Simulation summary

| Compound | Space group | Functional | Result | lab value |
|---|---|---|---|---|
| Sr2Ir3O8 | C2/m | r2SCAN | density 8.02 g/cm^3; formation energy with respect to competing phases 28 meV/atom; cohesive energy Ec 5.28 eV/atom | - |
| LiZnTiVN4 | Pc | r2SCAN | density 4.09 g/cm^3; formation energy with respect to competing phases 42 meV/atom; cohesive energy Ec 4.99 eV/atom | - |
| SrGeN₂ | #14 | r2SCAN | density 5.14 g/cm^3; formation energy with respect to competing phases 30 meV/atom; cohesive energy Ec 4.52 eV/atom | - |
| titanium(IV) telluride (TiTe₂) | #160 | r²SCAN+rVV10 | density 6.00 g/cm^3; cohesive energy Ec 4.00 eV/atom; density of states at the Fermi level 0.351 per eV per atom | TiTe2 (CdI2 type, P-3m1): density 6.26 g/cm³ (X-ray diffraction); TiTe2 (P-3m1): cohesive energy 3.84 eV per atom (heats of formation) |
| LiIn₄P₃TeS | #160 | r²SCAN+rVV10 | density 4.57 g/cm^3; formation energy with respect to competing phases 53 meV/atom; cohesive energy Ec 3.38 eV/atom | - |
| Sr₃Ca₂YAlSn₅O₁₈ | #4 | HSE06 | density 5.98 g/cm^3; formation energy with respect to competing phases 40 meV/atom | - |
| SrPbNdCoTi₂O₉ | #46 | r²SCAN+rVV10 | density 7.08 g/cm^3; formation energy with respect to competing phases 31 meV/atom | - |
| TaNbNi₈ | #83 | r2SCAN | density 10.52 g/cm^3; formation energy with respect to competing phases 54 meV/atom; cohesive energy Ec 5.36 eV/atom; density of states at the Fermi level 1.18 per eV per atom | - |
| RbCuS2 | Cmcm | r2SCAN | density 2.87 g/cm^3; formation energy with respect to competing phases 65 meV/atom; cohesive energy Ec 3.32 eV/atom | - |
| Er2HfS5 | C2/m | r²SCAN+rVV10 | density 5.71 g/cm^3; formation energy with respect to competing phases 47 meV/atom | - |
| Y₄CON₂ | #166 | PBEsol | density 5.84 g/cm^3; formation energy with respect to competing phases 52 meV/atom; density of states at the Fermi level 0.16 per eV per atom | - |
| Ti₂Nb₃Cu₂ | #139 | r2SCAN | density 7.50 g/cm^3; formation energy with respect to competing phases 25 meV/atom; cohesive energy Ec 5.26 eV/atom; density of states at the Fermi level 0.97 per eV per atom | - |